Compound; Space group; Case; Functional; Remark; Result
CdPdSn2O6; Cmmm, No. 65; H_i; the study of a defect in HSE06 (with r2SCAN+rVV10's lattice and size correction); -; formation energy of interstitial H⁺ at the valence band maximum (HSE06, relative to H2 gas) 0.80 eV
Mg6HfO8; Fm-3m, No. 225; -; DFT-r2SCAN; -; volume 10.5 Å^3/atom
Lu2OsAl3; P63/mmc, No. 194; (11-20) surface plane; DFT-r2SCAN; -; electron work function 3.85 eV
BaEr3Ir7Si7; P4/nmm, No. 129; -; DFT-r2SCAN; -; volume 18.1 Å^3/atom
LaZr4C2N3; R-3m, No. 166; -; DFT-PBEsol; -; volume 13.1 Å^3/atom
HgCd2F6; P3112, No. 151; -; r2SCAN+rVV10; -; net magnetization 0.00 Bohr magnetons per atom
CaSmHf8C3N7; P2/m; (113) surface; DFT-r2SCAN; on (113), N next to Hf, H to N; r2SCAN energy of NH3 fragments coadsorbed on neighboring sites -0.70 eV
CaMgPCl; P63mc; (20-21) surface; DFT-r2SCAN; may be polar; surface energy σ 0.69 J/m^2
ordered In0.5Ga0.5N; Pna21, No. 33; -; DFT-r2SCAN; -; heat of formation -0.35 eV/atom
HfZr3O; Pm-3m, No. 221; (111) surface plane; r2SCAN+rVV10; -; surface energy σ 2.10 J/m^2
Fe2(TeO3)3; P63/m, No. 176; -; DFT-r2SCAN; -; heat of formation -1.25 eV/atom
Cs3ReO5; P3121, No. 152; -; derived from HSE06, and from the study of self-trapping (r2SCAN, with the carrier's self-interaction removed), with any spin-orbit correction; -; calculated energy gap, corrected for any spin-orbit coupling, minus the depth of the self-trapped hole (STH) state measured from the VBM 1.39 eV
AgTaO3; R-3c; -; the study of doping limits (r2SCAN, against HSE06's band edges); -; n-type pinning energy below the CBM 1.73 eV
NbIr; P4/mmm, No. 123; (100) surface plane; DFT-PBEsol; -; surface energy σ 3.04 J/m^2
NaTa4Ni20Cu4Te4; I4/mmm, No. 139; -; r2SCAN+rVV10; -; net magnetization 0.00 Bohr magnetons per atom
AcRhGe3; Pm-3n, No. 223; (100) surface plane, alternative slab cut; DFT-r2SCAN; -; surface energy σ 0.78 J/m^2